First-principles data

Calculations on CoMnNi6 (P4/mmm, no. 123) with DFT-PBEsol yield a calculated bandgap of 0.00 eV.